Computed values

r2SCAN+D3(BJ) run on Zn4SSe2Te(11-20) surface [R3m], 8.0 Å film finished: VBM depth below vacuum = 5.8 eV
r2SCAN meta-GGA run on TlCdSbCl6 [P312], (11-20) surface, 13.7 Å film finished: VBM depth below vacuum = 6.9 eV
HSE06+D3(BJ) run on LuScS2Br2 [Pmm2], sheet, 1 layer finished: VBM depth below vacuum = 7.4 eV
WC run on ScNbO4 [C2/m], (110) surface, 11.1 Å film finished: VBM depth below vacuum = 7.0 eV
HISS+SOC run on CdZn4Se4Te(11-20) surface [R3m], 6.1 Å film finished: VBM depth below vacuum = 6.2 eV
DFT-LDA run on Sc2Se3 [P21/m], (100) surface, 13.0 Å film finished: VBM depth below vacuum = 6.7 eV
HSE06 hybrid DFT run on orthorhombic magnesium tin nitride(100) surface, 5.9 Å film finished: VBM depth below vacuum = 5.5 eV
HSE06 hybrid DFT run on Pb4CdS5(001) surface [I4/m], 8.8 Å film finished: VBM depth below vacuum = 5.0 eV
DFT (PBEsol) run on CdZn4Se2Te3(11-20) surface [R3m], 6.3 Å film finished: VBM depth below vacuum = 5.4 eV
mBEEF run on ordered Si0.5Sn0.5(110) surface [Pnnm], 9.8 Å film, hydrogen-capped finished: VBM depth below vacuum = 5.2 eV
optB88-vdW run on InGaAsSb(11-20) surface [P3m1], 6.5 Å film finished: VBM depth below vacuum = 5.1 eV
r2SCAN meta-GGA run on stannite copper cadmium germanium selenide(100) surface [I-42m], 11.5 Å film finished: VBM depth below vacuum = 5.8 eV
r2SCAN meta-GGA run on ZnGeO3 [Pnma], (100) surface, 7.6 Å film finished: VBM depth below vacuum = 6.9 eV
HSE06 hybrid DFT run on Cs5HBr4 [I4/mmm], (110) surface, 10.7 Å film finished: VBM depth below vacuum = 4.3 eV
DFT (PBEsol) run on cotunnite-type europium dichloride(010) surface, 6.6 Å film finished: VBM depth below vacuum = 3.8 eV
r2SCAN meta-GGA run on Rb2TiCl4Br2(100) surface [I4/mmm], 10.7 Å film finished: VBM depth below vacuum = 7.0 eV